First-principles data

| Crystal | Symmetry | System | Theory | Remark | Density of electronic states g(E) within roughly 0.4 eV on either side of the Fermi level [states/eV per atom] |
|---|---|---|---|---|---|
| N3NbTa2 | Amm2 | C_N center (next to 4 Nb and 2 Ta), 1 out of 15 | GGA-PBE | doubtful | 0.170 |
| C5Ti8 | R-3m | N_C center (site 2 of 3), 1 out of 10 | r²SCAN | - | 0.452 |
| PbSnSSe | P3m1 | As substituting for Se, 1 in 9 | DFT-LDA | - | 0.132 |
| Ti8CN7 | Cmmm | P substituting for N (site 1 of 3), 7.14% P | WC | - | 0.407 |
| 9R Li | R-3m | (11-20) surface, 7.7 Å film | vdW-DF-cx | - | 0.485 |
| SnGe | R-3m | neutral Ge vacancy, 28-atom cell | revPBE | - | 0.279 |
| BeGeCTe | I212121 | neutral Be vacancy, under +3% of biaxial strain in the (010) plane (on the ordered crystal's own axes), 32-atom cell | GGA-PBEsol | doubtful: the average over energy may be far from the value at the Fermi level itself, and can even change the other way | 0.240 |
| Sn2Ge3 | Cm | Sb substituting for Ge (site 5 of 6), 16.7% Sb | r²SCAN+rVV10 | doubtful | 0.282 |
| Au3Ge4PdSr2 | C222 | - | SCAN | - | 0.370 |
| S2Se2TaW | P3m1 | Sb_Ta center, 1 out of 4 | GGA-PBE | - | 0.236 |
| BiPd | P63/mmc | Sb substituting for Bi, 12.5% Sb | vdW-DF-cx | - | 0.474 |
| tetragonal zirconium trialuminide | - | - | GGA-PBE | - | 0.274 |